First-principles data

PBE0-D3(BJ) gives the gas-phase reaction PI → P + I a bond dissociation enthalpy at 298 K of 225.8 kJ mol⁻¹ and a ΔrS(298 K, 1 bar) of 88 J/(mol K).
r²SCAN-D4//ωB97X-V gives gaseous Ru(PhEt) (PhEt: ethylbenzene) (remark: the singlet is spin-contaminated, so the true gap may be twice this) an ES − ET of 36.8 kJ mol⁻¹.
PBE0-D3(BJ)//ωB97X-D3(BJ) gives the gas-phase dissociative ionization e⁻ + ZrCl4(thf) → ZrCl4⁺ + THF + 2 e⁻ (thf: tetrahydrofuran) (remark: not checked against measurements) a thermochemical threshold at 0 K of 11.99 eV.
a collision-limit estimate on r²SCAN-D4//PBE0-D3(BJ) predicts that the gas-phase reaction [AlBr3]2 → 2 AlBr3 (remark: not checked against measurements) has a log₁₀ of the upper-bound high-pressure-limit rate coefficient in s⁻¹ at 200 °C of 6.1, a log₁₀ of the upper-bound high-pressure-limit rate coefficient in s⁻¹ at 300 °C of 8.4 and a log₁₀ of the upper-bound high-pressure-limit rate coefficient in s⁻¹ at 400 °C of 10.0.
r²SCAN-D4//ωB97X-D3(BJ) predicts that the gas-phase dissociation Mo(NCMe) → Mo + MeCN (NCMe: acetonitrile) (remark: not checked against measurements) has a dissociation energy at 0 K of 0.78 eV.
a collision-limit estimate on CCSD(T)//PBE0-D3(BJ) predicts that the gas-phase reaction AuMe3(vtms) → AuMe3 + SiMe3(vinyl) (vtms: vinyltrimethylsilane) (remark: not checked against measurements) has a log₁₀ of the upper-bound high-pressure-limit rate coefficient in s⁻¹ at 200 °C of 10.8 and a log₁₀ of the upper-bound high-pressure-limit rate coefficient in s⁻¹ at 300 °C of 12.3.
r²SCAN with semicore states predicts that a Zn atom (bonded to 4 O at 1.93 to 1.96 Å) in a-InGaZnO4 obtained at a quenching rate of 3 K ps⁻¹ (sample 1, generated by quenching, no defect introduced) (remark: such values missed their lab check; a learned potential made the glass; the sign means little, as η is near 1) has a zinc-67 quadrupolar coupling C_Q of -14.8 MHz.
ωB97X-D3(BJ) gives an intermediate complex in the ligand exchange TiCl4 + Al(CH3)3 → Ti(CH3)Cl3 + Al(CH3)2Cl in the gas phase (2S+1 = 1, both reactant-side and product-side bonds present) a scissile Ti–Cl bond distance of 2.58 Å, a Mayer bond order of the reaction's scissile Ti–Cl bond of 0.49, a scissile Al–C bond distance of 2.02 Å, a Mayer bond order of the reaction's scissile Al–C bond of 0.71, a Ti–C distance (bond formed in the reaction) of 2.45 Å and a MBO of the Ti–C bond that forms in the reaction of 0.50.
RPBE//rev-vdW-DF2 gives the surface reaction Co(acac)2(ads) → Co(acac)(ads) + acac(ads) on Co(0001) (acac: acetylacetonate) (remark: it probably has a faster way to split; only an estimate, as no saddle converged) a transition-state energy referenced to the vapor-phase reactant of 2.69 eV.
LAK + Landauer transport predicts that the Σ75 52.2° asymmetric (3 -4 0)/(2 -11 10) GB in fcc Ir with segregated H (minimum-energy arrangement found, solute density 3.61 atoms nm⁻²) (remark: the same calculation in r2SCAN missed its lab check on pure metals' clean boundaries) has an excess specific resistance relative to the clean boundary of 0.003 fΩ m², a RA of 0.618 fΩ m², a mean probability of electron backscattering into the (3 -4 0) grain for incidence from that grain of 55.5 %, a mean probability of electron backscattering into the (2 -11 10) grain for incidence from that grain of 54.8 % and an areal Landauer conductance of 0.8920 ×10¹⁵ S/m².
RPBE ΔSCF on r²SCAN+rVV10 geometries gives a Hf atom (in C11H22HfN3; bonded to 3 N and C, and to Ru and Al of the surface) of reacted HfCp(NMe2)3 (split into C11H22HfN3 (on Al and Ru) and H (on Ru)) on bare RuAl(110) (coverage 1.00 per nm²) (remark: not checked against measurements; other products may be lower; less sure for a transition metal in a compound) a core-level Hf 4f7/2 binding-energy shift (relative to Hf bonded to 3 N and 5 C in gaseous HfCp(NMe2)3, after adding the adsorbate-free surface's work function) of -0.54 eV.
r²SCAN+rVV10//rev-vdW-DF2 gives CH3OH* dissociation to CH3O* + H* at the (111) surface of nickel (remark: the same calculation in rev-vdW-DF2 missed its lab check) a forward activation barrier from the adsorbed reactant of 0.88 eV and a transition-state energy referenced to the vapor-phase reactant of 0.13 eV.